Calculations on ordered Sr2Al2.5Ga0.5 (Amm2) with r²SCAN yield an elastic Debye temperature θD of 307.9 K.